diamond cubic Si, H_{i}–Ag_{Si} pair, most stable configuration of each charge state by hybrid DFT (HSE06) (remark: the spin is unsure; it may have changed its form) => strain-induced change in formation energy of the defect in charge state 0, most favourable orientation, (001) biaxial strain of -2% 43 meV, strain-induced change in formation energy of the defect in charge state 0, most favourable orientation, (001) biaxial strain of +2% -286 meV